Calculated properties

1. low-density non-crystalline InGaZnO4 (mass density 5.24 g/cm³), O atom (of those within 4 Å) whose 1s level changes most at an O vacancy holding one H (charge -1; with two electrons trapped on metals): HSE06 on r2SCAN geometries (remark: such values missed their lab check; a learned potential made the glass; some sites may ionize in a larger cell; some sites include a lasting rearrangement of the glass; most sites are probably less stable than at charge +1) size of the quadrupole coupling C_Q of ¹⁷O (mean over the 4 sites where it's bonded to 2 In and 1 Ga) 5.33 MHz, size of the quadrupole coupling C_Q of ¹⁷O (mean over the 4 sites where it's bonded to 2 In and 2 Zn) 2.62 MHz, size of the quadrupole coupling C_Q of ¹⁷O (mean over the 5 sites where it's bonded to 1 In, 1 Ga and 1 Zn) 5.02 MHz
2. amorphous InGaO_x (In/Ga = 2/1), O atom (of those within 4 Å) whose 1s level changes most at interstitial H (charge -1): LAK on r2SCAN geometries (remark: such values missed their lab check; a learned potential made the glass; some sites aren't minima in HSE06; some sites include a lasting rearrangement of the glass; most sites probably have a lower form) size of the quadrupole coupling C_Q of ¹⁷O (mean over the 6 sites where it's bonded to 3 In) 5.25 MHz, size of the quadrupole coupling C_Q of ¹⁷O (mean over the 6 sites where it's bonded to 3 In and 1 Ga) 2.21 MHz, size of the quadrupole coupling C_Q of ¹⁷O (mean over the 4 sites where it's bonded to 4 In) 2.66 MHz
3. amorphous InGaZnO_x (In/Ga/Zn molar ratio 1/1/4), O atom (of those within 4 Å) whose 1s level changes most at interstitial H (charge -1): HSE06 on r2SCAN geometries (remark: such values missed their lab check; a learned potential made the glass; some sites include a lasting rearrangement of the glass; most sites probably have a lower form) size of the quadrupole coupling C_Q of ¹⁷O (mean over the 5 sites where it's bonded to 1 In and 3 Zn) 2.95 MHz
4. amorphous InGaZnO_x (In/Ga/Zn molar ratio 2/1/2), hydroxyl's O at interstitial H (charge -1; with two electrons trapped on metals): HSE06 on r2SCAN geometries (remark: such values missed their lab check; a learned potential made the glass; most sites may ionize in a larger cell; some sites aren't minima in HSE06; most sites include a lasting rearrangement of the glass; most sites are probably less stable than at charge +1) size of the quadrupole coupling C_Q of ¹⁷O (mean over the 7 sites where it's bonded to 2 In and 1 Zn) 5.02 MHz, size of the quadrupole coupling C_Q of ¹⁷O (mean over the 6 sites where it's bonded to 1 In and 2 Zn) 5.85 MHz
5. amorphous InGaZnO_x (In/Ga/Zn molar ratio 4/1/1), hydroxyl's O at interstitial H (charge -1; with two electrons trapped on metals): LAK on r2SCAN geometries (remark: such values missed their lab check; a learned potential made the glass; some sites may ionize in a larger cell; some sites aren't minima in HSE06; most sites include a lasting rearrangement of the glass; most sites are probably less stable than at charge +1) size of the quadrupole coupling C_Q of ¹⁷O (mean over the 7 sites where it's bonded to 3 In) 5.85 MHz
6. amorphous InZnO_x (In/Zn = 2/1), O atom (of those within 4 Å) whose 1s level changes most at an O vacancy holding one H (charge -1; with two electrons trapped on metals): LAK on r2SCAN geometries (remark: such values missed their lab check; a learned potential made the glass; most sites may ionize in a larger cell; some sites aren't minima in HSE06; some sites include a lasting rearrangement of the glass; most sites are probably less stable than at charge +1) size of the quadrupole coupling C_Q of ¹⁷O (mean over 22 sites) 3.05 MHz, size of the quadrupole coupling C_Q of ¹⁷O (lowest of 22 sites) 1.17 MHz, size of the quadrupole coupling C_Q of ¹⁷O (highest of 22 sites) 4.96 MHz, scatter (1σ) of the size of the quadrupole coupling C_Q of ¹⁷O (over 22 sites) 1.15 MHz, size of the quadrupole coupling C_Q of ¹⁷O (mean over the 4 sites where it's bonded to 2 In and 1 Zn) 3.95 MHz, size of the quadrupole coupling C_Q of ¹⁷O (mean over the 6 sites where it's bonded to 3 In) 3.94 MHz
7. amorphous InZnO_x (In/Zn = 1/3), O atom (of those within 4 Å) whose 1s level changes most at an O vacancy holding one H (charge -1; with two electrons trapped on metals): LAK on r2SCAN geometries (remark: such values missed their lab check; a learned potential made the glass; most sites may ionize in a larger cell; some sites aren't minima in HSE06; some sites include a lasting rearrangement of the glass; most sites are probably less stable than at charge +1) size of the quadrupole coupling C_Q of ¹⁷O (mean over 27 sites) 3.25 MHz, size of the quadrupole coupling C_Q of ¹⁷O (lowest of 27 sites) 1.19 MHz, size of the quadrupole coupling C_Q of ¹⁷O (highest of 27 sites) 5.60 MHz, scatter (1σ) of the size of the quadrupole coupling C_Q of ¹⁷O (over 27 sites) 1.24 MHz, size of the quadrupole coupling C_Q of ¹⁷O (mean over the 3 sites where it's bonded to 2 In and 2 Zn) 1.81 MHz, size of the quadrupole coupling C_Q of ¹⁷O (mean over the 6 sites where it's bonded to 1 In and 2 Zn) 4.70 MHz
8. amorphous In-Ga-Zn oxide (In:Ga:Zn = 1:2:1), O atom (of those within 4 Å) whose 1s level changes most at an O vacancy holding one H (charge -1; with two electrons trapped on metals): r²SCAN (remark: such values missed their lab check; a learned potential made the glass; some sites may ionize in a larger cell; some sites aren't minima in HSE06; some sites include a lasting rearrangement of the glass; most sites are probably less stable than at charge +1) size of the quadrupole coupling C_Q of ¹⁷O (mean over 28 sites) 4.27 MHz, size of the quadrupole coupling C_Q of ¹⁷O (lowest of 28 sites) 1.15 MHz, size of the quadrupole coupling C_Q of ¹⁷O (highest of 28 sites) 6.02 MHz, scatter (1σ) of the size of the quadrupole coupling C_Q of ¹⁷O (over 28 sites) 1.18 MHz, size of the quadrupole coupling C_Q of ¹⁷O (mean over the 5 sites where it's bonded to 2 Ga and 1 Zn) 4.90 MHz, size of the quadrupole coupling C_Q of ¹⁷O (mean over the 5 sites where it's bonded to 1 In and 2 Ga) 5.16 MHz
9. amorphous InGaZnO_x (In/Ga/Zn molar ratio 2/3/1), hydroxyl's O at an O vacancy holding two H (charge +2): HSE06 on r2SCAN geometries (remark: such values missed their lab check; a learned potential made the glass; some sites include a lasting rearrangement of the glass) size of the quadrupole coupling C_Q of ¹⁷O (mean over 8 sites) 6.00 MHz, size of the quadrupole coupling C_Q of ¹⁷O (lowest of 8 sites) 4.84 MHz, size of the quadrupole coupling C_Q of ¹⁷O (highest of 8 sites) 7.50 MHz, scatter (1σ) of the size of the quadrupole coupling C_Q of ¹⁷O (over 8 sites) 0.82 MHz
10. amorphous GaZnO_x (Ga/Zn = 1/1), hydroxyl's O at interstitial H (charge -1; with two electrons trapped on metals): LAK on r2SCAN geometries (remark: such values missed their lab check; a learned potential made the glass; some sites may ionize in a larger cell; most sites include a lasting rearrangement of the glass) size of the quadrupole coupling C_Q of ¹⁷O (mean over 33 sites) 5.67 MHz, size of the quadrupole coupling C_Q of ¹⁷O (lowest of 33 sites) 3.08 MHz, size of the quadrupole coupling C_Q of ¹⁷O (highest of 33 sites) 7.40 MHz, scatter (1σ) of the size of the quadrupole coupling C_Q of ¹⁷O (over 33 sites) 1.21 MHz, size of the quadrupole coupling C_Q of ¹⁷O (mean over the 12 sites where it's bonded to 1 Ga and 1 Zn) 6.13 MHz, size of the quadrupole coupling C_Q of ¹⁷O (mean over the 8 sites where it's bonded to 1 Ga and 2 Zn) 5.36 MHz
11. amorphous GaZnO_x (Ga/Zn = 1/2), O atom (of those within 4 Å) whose 1s level changes most at an O vacancy (charge +2): r²SCAN (remark: such values missed their lab check; a learned potential made the glass; most sites include a lasting rearrangement of the glass) size of the quadrupole coupling C_Q of ¹⁷O (mean over 31 sites) 3.97 MHz, size of the quadrupole coupling C_Q of ¹⁷O (lowest of 31 sites) 1.44 MHz, size of the quadrupole coupling C_Q of ¹⁷O (highest of 31 sites) 6.37 MHz, scatter (1σ) of the size of the quadrupole coupling C_Q of ¹⁷O (over 31 sites) 1.38 MHz, size of the quadrupole coupling C_Q of ¹⁷O (mean over the 5 sites where it's bonded to 2 Ga and 1 Zn) 5.70 MHz, size of the quadrupole coupling C_Q of ¹⁷O (mean over the 4 sites where it's bonded to 2 Ga and 2 Zn) 3.06 MHz
12. amorphous InGaZnO_x (In/Ga/Zn molar ratio 5/1/3), hydroxyl's O at interstitial H (charge +1): LAK on r2SCAN geometries (remark: such values missed their lab check; a learned potential made the glass; some sites aren't minima in HSE06; some sites include a lasting rearrangement of the glass) size of the quadrupole coupling C_Q of ¹⁷O (mean over 25 sites) 5.16 MHz, size of the quadrupole coupling C_Q of ¹⁷O (lowest of 25 sites) 3.51 MHz, size of the quadrupole coupling C_Q of ¹⁷O (highest of 25 sites) 7.52 MHz, scatter (1σ) of the size of the quadrupole coupling C_Q of ¹⁷O (over 25 sites) 1.06 MHz, size of the quadrupole coupling C_Q of ¹⁷O (mean over the 8 sites where it's bonded to 2 In and 1 Zn) 5.53 MHz, size of the quadrupole coupling C_Q of ¹⁷O (mean over the 7 sites where it's bonded to 3 In) 4.93 MHz